compound; space group; case; method; remark; result
an extra Co atom in organosilicate glass (SiCOH) with one methyl group to each Si; -; charge -1, Fermi level at mid-gap, mean over cells' lowest sites; PBEsol on r2SCAN geometries; "not checked against measurements; the glass is a bond-switching model"; "solution energy (against bulk Co) 5.82 eV; solution energy (against a free Co atom) 0.00 eV"
CoH adsorbed on Si-terminated CoSi2(111); -; -; optB88-vdW//rev-vdW-DF2; the same calculation in rev-vdW-DF2 missed its lab check; formation energy (against Co(s) and H2(g)) -0.34 eV
gaseous Mo(cod)(CO)2; -; name: dicarbonyl(1,5-cyclooctadiene)molybdenum; ωB97M-V//ωB97X-D3(BJ); -; "C 2p share of the extra electron's orbital in the relaxed anion 44 %; Mo 4d share of the extra electron's orbital in the relaxed anion 33 %; O 2p share of the extra electron's orbital in the relaxed anion 8 %; C 2s share of the extra electron's orbital in the relaxed anion 5 %; share of the extra electron's orbital in the relaxed anion that lies outside the free atoms' occupied shells 6 %; root-mean-square radius of the extra electron's orbital in the relaxed anion 2.2 Å"
polar orthorhombic (Pca21) Hf0.5Zr0.5O2 with Gd on 12.5% of the cation sites and Nb on 12.5% of the cation sites; -; stress-free, one quasi-random Hf12Zr12Gd4Nb4O64 cell, uniform polarization reversal through the tetragonal structure; HSE06 on r2SCAN+rVV10 geometries; 4f levels left out; calculated band gap (at the transition state) 4.69 eV
a-Si3N4 slab terminated by NH2 (4.3 nm⁻²) and NH (4.3 nm⁻²); -; "reaction C4H11O3Si* + H* → C4H10 + H2O3Si* at a full inhibitor layer of butyltrihydroxysilane (bound by Si(nBu)(OH)3 + NH2* → SiC4H11O3* + NH3; 3.4 per nm²), slab cell with a surface area of 1.16 nm²"; transition-state theory on ωB97M-V//r2SCAN+rVV10; "r2SCAN+rVV10 missed its lab check on layers' densities and losses; its edge-sharing tetrahedra may be unusually reactive; one patch of a glass that a learned potential made; the slab has a lower form"; "log10 of the net rate per site in s⁻¹, ignoring competing reactions (150 °C) -24.6; log10 of the net rate per site in s⁻¹, ignoring competing reactions (250 °C) -17.5; log10 of the net rate per site in s⁻¹, ignoring competing reactions (350 °C) -12.7; log10 of the net rate per site in s⁻¹, ignoring competing reactions (450 °C) -9.3"
gaseous W(OSi(OSiH3)3)F5; -; -; ωB97X-D3(BJ); -; dipole moment 3.04 D
amorphous InGaZnO_x (In/Ga/Zn molar ratio 2/1/2); -; "O atom (neighbours Zn at 1.91 Å (which has 4 O), Zn at 1.99 Å (3 O), In at 2.10 Å (6 O), Zn at 2.13 Å (5 O); 2.97 Å from the defect) at interstitial H (charge -1; as H on metal; nearest metals Zn at 1.6 Å, Zn at 1.7 Å, Ga at 2.8 Å, Zn at 3.3 Å and Ga at 3.3 Å)"; HSE06 ΔSCF on r2SCAN geometries; "not checked against measurements; a learned potential made the glass; usually not the lowest form at this charge; without the cell's charged background, about 0.2 eV higher per unit of positive charge"; core-level O 1s binding-energy shift (relative to its element's mean in the defect-free film) 0.09 eV
W(110) (clean surface); -; "reaction [C4H10O3P]* + Mo(CO)6 → [C4H10O3P]Mo(CO)5* + CO at a full inhibitor layer of butylphosphonic acid (bound by BuPO3H2 → PC4H10O3* + ½ H2; 5.4 per nm²), less one molecule per cell,, slab cell with a surface area of 1.48 nm²"; r2SCAN+rVV10; "not checked against measurements; the reference layer relaxed to a lower form"; reaction energy (from the separated reactants to the adsorbed products) 1.43 eV
interstitial oxygen near the interface between amorphous HfO2 and the underlying amorphous InGaZn4O7; -; 7.1 Å into the amorphous InGaZn4O7 from interface 1, bonded to 1 In + 1 O + 1 Zn at charge 0, bonded to 1 Ga + 1 In + 1 Zn at charge -2, Fermi level at the VBM of amorphous InGaZn4O7, against O2 molecules; HISS; "one site in one model; the defect moves or rebonds away from this site; not converged with the cell's size; not checked against measurements"; formation energy (charge -2) 5.20 eV
gaseous Ta(NMe2)⁺; -; quartet, cation of: (dimethylamido)tantalum; ωB97X-D3(BJ); a ground state's spin is unsure; Ta-N distance 1.869 Å
reaction H2* → 2 H* on Al-terminated γ-TiAl(110); -; -; r2SCAN+rVV10//rev-vdW-DF2; "the same calculation in rev-vdW-DF2 missed its lab check; a lower path, on which other bonds change too, may exist; the slab's lower magnetic state isn't used"; "activation barrier from the adsorbed reactant 0.87 eV; energy of the transition state relative to the gas-phase reactant 0.83 eV"
gaseous InFCl2; -; -; r2SCAN+rVV10; -; dimerisation energy (per dimer, negative if bound) -2.14 eV
substitutional Br on the Te site in freestanding 2H-MoTe2 monolayer; -; -; hybrid DFT (HSE06); such sites, shapes and spins missed their lab check; "net spin moment (charge +1) 0.0 μB; distance from the Br atom to its nearest neighbour, Mo (charge +1) 2.58 Å; Bader charge of the Br atom (charge +1) -0.49 e; distance from the Br atom to its nearest neighbour, Mo (charge 0) 2.59 Å; Bader charge of the Br atom (charge 0) -0.51 e; distance from the Br atom to its nearest neighbour, Mo (charge -1) 2.65 Å"
amorphous InGaZnO_x (In/Ga/Zn molar ratio 3/1/1); -; Ga atom (bonded to 5 O at 1.88 to 2.01 Å), melt-quench model no. 3, without defects; LAK on r2SCAN geometries; "such values missed their lab check; a learned potential made the glass"; quadrupole coupling C_Q of ⁷¹Ga -11.5 MHz
bare Ir(111) slab; -; "surface Ir atom (bonded to H and 9 Ir; level with the adsorbate-free surface's top heavy atom; one of 4 alike) beside reacted H2 (split into 2 × H (on Ir)), surface concentration Γ = 0.98 nm⁻²"; r2SCAN ΔSCF on r2SCAN+rVV10 geometries; other products may be lower; "core-level Ir 4f7/2 binding energy (from the Fermi level, calibrated to one measured line) 60.31 eV; core-level Ir 4f7/2 binding-energy shift (relative to the substrate's own line) -0.50 eV; initial-state part of the Ir 4f7/2 shift (relative to the substrate's own line) -0.50 eV; final-state (screening) part of the Ir 4f7/2 shift (relative to the substrate's own line) 0.00 eV"
inward H diffusion at Nb(110); -; 1.6 H/nm², most stable surface site → most stable subsurface site within the top 2.15 Å; rev-vdW-DF2; -; "overall barrier (without zero-point energy) 0.89 eV; zero-point correction to the barrier 0.02 eV; rate prefactor (300 °C) 9.3e+12 s⁻¹"
near-interface V_O in a Hf0.5Zr0.5O2/SiO2/Si(001) heterostructure; -; 2.3 Å into the amorphous SiO2 from interface 3, the second interface of SiO2 with Hf0.5Zr0.5O2, at a site bonded to 2 Si; hybrid DFT (HSE06); one site in one model; "net spin moment (charge state 0) 0.00 μB; shortest distance across the vacancy, Si-Si (charge state 0) 2.42 Å"
I-adsorbed Cu(111) (θ = 6.1 I/nm², initially adsorbate-free surface); -; removal of one surface atom as CuI2(g), A = 0.66 nm² per surface cell; rev-vdW-DF2//r2SCAN+rVV10; "not checked against measurements; an upper bound"; removal energy (at the easiest site found, with any ligands taken from the surface) 4.70 eV
Mo(110) slab with a p(2×1) array of O adatoms in threefold-coordinated hollows (½ monolayer); -; "F atom (bonded to W; one of 4 alike) of intact adsorbed WF6, surface concentration Γ = 0.89 nm⁻²"; r2SCAN ΔSCF on r2SCAN+rVV10 geometries; its lab check passed, but had no case like this; core-level F 1s binding energy (from the Fermi level, calibrated to one measured line) 684.32 eV
perovskite cell of 8 SrTiO3 units with co-substitution of 3 Sr by Y and 3 Ti by Al; -; SQS, no configurational averaging, zero stress, space group: P1, pseudocubic axes: a ≤ b ≤ c; PBEsol on r2SCAN+rVV10 geometries; this method missed its lab check; "optical permittivity along a 5.41; optical permittivity along b 5.41; optical permittivity along c 5.33"
one Pt atom on free-standing pristine monolayer 1T-PtSe2; -; -; rev-vdW-DF2 on r2SCAN+rVV10 geometries; not checked against measurements; barrier to pass through the sheet from where it lands 1.46 eV
gas-phase reaction ZnCl(OSiMe3) → ZnCl + OSiMe3; -; -; a collision-limit estimate on CCSD(T)//PBE0-D3(BJ); not checked against measurements; "log10 of an upper bound on the high-pressure rate constant in s⁻¹ (200 °C) -31.3; log10 of an upper bound on the high-pressure rate constant in s⁻¹ (300 °C) -22.6; log10 of an upper bound on the high-pressure rate constant in s⁻¹ (400 °C) -16.5"
gaseous AlF3(C2H4); -; -; PBE0-D3(BJ); -; "dipole moment 4.22 D; HOMO energy -10.04 eV; calculated HOMO-LUMO gap 8.07 eV; zero-point energy 160.9 kJ/mol; standard entropy at 298 K 370 J/(mol K); harmonic wavenumber of the strongest infrared band 899 cm-1"
InGaZnO4 in a low-density amorphous state at 5.24 g/cm³; -; O atom (bonded to 1 In, 1 Ga and 1 Zn at 1.83 to 2.08 Å), melt-quench model no. 1, without defects; LAK on r2SCAN geometries; "such values missed their lab check; a learned potential made the glass"; quadrupole coupling C_Q of ¹⁷O 4.54 MHz
precursor complex for the gas-phase TaBr5 + SiF2 → Ta(SiBrF2)Br4 insertion; -; singlet spin state; ωB97X-D3(BJ); -; "entropy at 298 K and 1 bar relative to the separated reactants -156.7 J/(mol K); Ta-F distance (additional bond between the two reactants) 2.18 Å; Ta-F Mayer bond order (additional bond between the two reactants) 0.34; total Hirshfeld charge on the first reactant's atoms 0.05 e"
aluminum substituting for ruthenium at the Σ7 (321)[-111] symmetric tilt grain boundary in CsCl-type RuAl; -; substituting on the most compressed Ru site, one antisite atom per 1.00 nm²; DFT (r2SCAN); not checked against measurements; segregation energy from a substitutional site in bulk RuAl (negative if bound) -0.60 eV
Si3Ge (P-4m2) containing 1.5×10²¹ B atoms/cm³ in place of 12.5% of the Ge atoms; -; ordered alloy phase, periodic dopants in the neutral charge state, undoped r2SCAN lattice vectors, spin-orbit effects omitted; TASK on r2SCAN geometries; not checked against measurements; "Fermi level below the valence band edge 0.466 eV; Fermi level below the conduction band edge 1.228 eV"
two-atom system of uncharged Br and Ir in free space; -; lowest state found, V(r)/(Z_1Z_2e²/4πε_0r); scalar-relativistic r2SCAN; "not checked against measurements; lacks spin-orbit coupling, which matters here"; "screening function (1.1 Å apart) 0.00378; screening function (1.2 Å apart) 0.00255; screening function (1.3 Å apart) 0.00170; screening function (1.4 Å apart) 0.00110; screening function (1.5 Å apart) 0.000677; screening function (1.6 Å apart) 0.000381"
amorphous indium gallium oxide with an atomic In:Ga ratio of 1:5; -; "Ga atom (bonded to 4 O; 2.51 Å from the defect) at interstitial H (charge +1; as a hydroxyl; nearest metals Ga at 2.3 Å, Ga at 2.4 Å, Ga at 2.5 Å, Ga at 2.8 Å and Ga at 3.4 Å)"; LAK on r2SCAN geometries; "such values missed their lab check; a learned potential made the glass; includes a lasting rearrangement of the glass; the sign means little, as η is near 1"; quadrupole coupling C_Q of ⁷¹Ga -14.1 MHz
MnP-type NiSi; Pnma; Al on Si's site; RPBE; not checked against measurements; "relaxation volume 2.0 Å³; slope of the formation energy with tensile biaxial strain in the (001) plane -15 meV/%; slope of the formation energy with tensile strain under uniaxial stress along [100] -11 meV/%"
Cl in place of an interfacial Ru atom in the RuAl(110)/Ti(0001) coincidence cell; -; A = 1.26 nm² per solute, coincidence lattice of 10:18 surface meshes, azimuthal rotation 5.3°, Ti strained by -2.2% and -4.2%; RPBE; "not checked against measurements; an idealized interface, with no sites tried inside the Ti; a lower structure may exist; a lower, rearranged form isn't counted"; segregation energy from a substitutional site in bulk RuAl (negative if bound) (most stable site) -1.20 eV
reaction Ta((CH3)3CN)(NH3)* → Ta((CH3)3CN)(NH2)* + H* on N-terminated ε-TaN(10-11); -; -; RPBE//rev-vdW-DF2; -; activation barrier from the adsorbed reactant 0.56 eV